Calculated properties

formula  case  theory  remark  result
θ-phase CuAl<sub>2</sub>(101) slab with Al/Cu-terminated face carrying an adlayer of Si atoms  1.41 nm² cell  RPBE//rev-vdW-DF2  not checked against measurements; lies above a mixture of thinner and denser layers in rev-vdW-DF2  average formation energy per adsorbate at a coverage of 10.7 nm⁻², relative to gas-phase SiH<sub>4</sub> and H<sub>2</sub> 0.15 eV
adlayer of CH<sub>3</sub>O on the Al-terminated (10-11) surface of Ni<sub>2</sub>Al<sub>3</sub>  1.21 nm² cell  RPBE//rev-vdW-DF2  not checked against measurements; the surface itself rearranges; at best metastable in rev-vdW-DF2; may be far too high, as forms that rebuild the surface were set aside  adlayer energy of formation normalized per adsorbate, 13.2 adsorbates per nm², reference gases CH<sub>4</sub>, H<sub>2</sub>O and H<sub>2</sub> 1.56 eV
an adlayer of BH on Rh(100)  1.16 nm² cell  rev-vdW-DF2  -  average formation energy per adsorbate at a coverage of 16.3 nm⁻², relative to gas-phase BH<sub>3</sub> and H<sub>2</sub> -2.00 eV; average formation energy per adsorbate at a coverage of 21.5 nm⁻², relative to gas-phase BH<sub>3</sub> and H<sub>2</sub> -1.72 eV; average formation energy per adsorbate at a coverage of 23.2 nm⁻², relative to gas-phase BH<sub>3</sub> and H<sub>2</sub> -1.60 eV
surface-bound NH on the (100) facet of iridium  1.19 nm² cell  rev-vdW-DF2  the surface itself rearranges; at best metastable in rev-vdW-DF2; a forced packing, past saturation  average formation energy per adsorbate at a coverage of 14.3 nm⁻², relative to gas-phase NH<sub>3</sub> and H<sub>2</sub> 0.61 eV
Ru/RuAl(110) adlayer system with atomic Ru on the mixed Al/Ru termination  1.01 nm² cell  RPBE//rev-vdW-DF2  not checked against measurements  E<sub>form</sub> per adsorbate (mean, 1.0 nm⁻², μ_Ru = bulk Ru) 1.42 eV; E<sub>form</sub> per adsorbate (mean, 15.8 nm⁻², μ_Ru = bulk Ru) 0.39 eV; E<sub>form</sub> per adsorbate (mean, 16.8 nm⁻², μ_Ru = bulk Ru) 0.40 eV
an adlayer of atomic F on Al-terminated D023-ZrAl3(110)  1.47 nm² cell  rev-vdW-DF2  not checked against measurements; lies above a mixture of thinner and denser layers in rev-vdW-DF2  mean reaction energy per adsorbate for forming the adlayer from F<sub>2</sub>(g), at 4.1 nm⁻² -4.43 eV; mean reaction energy per adsorbate for forming the adlayer from F<sub>2</sub>(g), at 6.1 nm⁻² -4.39 eV
atomic Cl adsorbed on the Al/Cu-terminated (001) surface of η2-CuAl (axis setting b < c < a)  1.23 nm² cell  rev-vdW-DF2  not checked against measurements  mean reaction energy per adsorbate for forming the adlayer from Cl<sub>2</sub>(g), at 0.8 nm⁻² -2.64 eV; mean reaction energy per adsorbate for forming the adlayer from Cl<sub>2</sub>(g), at 4.1 nm⁻² -2.50 eV; mean reaction energy per adsorbate for forming the adlayer from Cl<sub>2</sub>(g), at 5.7 nm⁻² -2.37 eV
an adlayer of TiCp on Si/Ti-terminated C54-TiSi2(131) (axes a < b < c)  1.84 nm² cell  RPBE//rev-vdW-DF2  not checked against measurements  mean formation energy per adsorbate at 3.8 per nm², against Ti(s), CH<sub>4</sub>(g) and H<sub>2</sub>(g) 5.42 eV; mean formation energy per adsorbate at 4.3 per nm², against Ti(s), CH<sub>4</sub>(g) and H<sub>2</sub>(g) 5.87 eV; mean formation energy per adsorbate at 5.4 per nm², against Ti(s), CH<sub>4</sub>(g) and H<sub>2</sub>(g) 6.50 eV
adlayer of MoCp on Si-terminated Mo5Si3(110)  1.01 nm² cell  rev-vdW-DF2  not checked against measurements; a forced packing, past saturation  mean formation energy per adsorbate at 5.0 per nm², against Mo(s), CH<sub>4</sub>(g) and H<sub>2</sub>(g) 5.64 eV
an adlayer of MeCp on Si-terminated HfSi(210) (axes b < c < a)  2.14 nm² cell  rev-vdW-DF2  not checked against measurements  average formation energy per adsorbate at a coverage of 3.3 nm⁻², relative to gas-phase CH<sub>4</sub> and H<sub>2</sub> 5.36 eV
adlayer of NiCp on Al-terminated NiAl(100)  1.49 nm² cell  RPBE//rev-vdW-DF2  not checked against measurements  mean formation energy per adsorbate at 0.7 per nm², against Ni(s), CH<sub>4</sub>(g) and H<sub>2</sub>(g) 4.71 eV; mean formation energy per adsorbate at 1.3 per nm², against Ni(s), CH<sub>4</sub>(g) and H<sub>2</sub>(g) 4.80 eV; mean formation energy per adsorbate at 2.0 per nm², against Ni(s), CH<sub>4</sub>(g) and H<sub>2</sub>(g) 4.88 eV; mean formation energy per adsorbate at 2.7 per nm², against Ni(s), CH<sub>4</sub>(g) and H<sub>2</sub>(g) 4.96 eV; mean formation energy per adsorbate at 3.3 per nm², against Ni(s), CH<sub>4</sub>(g) and H<sub>2</sub>(g) 5.41 eV; mean formation energy per adsorbate at 4.0 per nm², against Ni(s), CH<sub>4</sub>(g) and H<sub>2</sub>(g) 5.90 eV